DFT results

low-density amorphous InGaZnO$_4$ (5.53 g/cm³), Ga atom (bonded to 4 O at 1.83 to 1.86 Å), non-defective cell, melt-quench realization 1; HSE06 on r2SCAN geometries (remark: such values missed their lab check; a learned potential made the glass); ⁷¹Ga quadrupolar coupling constant C_Q: 13.3 MHz